DFT results

crystal, space group, system, theory, remark, surface energy [J/m2]
FeAlF5, Immm, "(100) surface, 3.6 Å film", RPBE, doubtful: it includes the strain energy of another functional's geometry, 0.47
ordered TiSe0.5S0.5, "Imm2, orthorhombic", "(100) slab, 10.0 Å thick", r²SCAN, doubtful: it includes the strain energy of another functional's geometry, 1.45
ordered Ge0.5Si0.5O2, "P2_1/c, monoclinic", "(001) slab, 9.4 Å thick", PW91, doubtful: it includes the strain energy of another functional's geometry, 1.60
AlGa2P3, "Imm2, orthorhombic", "(100) slab, 5.8 Å thick", GGA-PBEsol, -, 0.98